Calculated properties

rock-salt lanthanum monosulfide (space group Fm-3m); PET-OMAD-S (machine-learned potential); isotropic aggregate V_P: 4.948 km/s; S-wave velocity of the polycrystalline material: 2.260 km/s; Debye temperature from elastic wave velocities: 260.4 K [lab value: Debye temperature 276 K (NaCl type, calorimetric, from specific heat at helium temperatures)]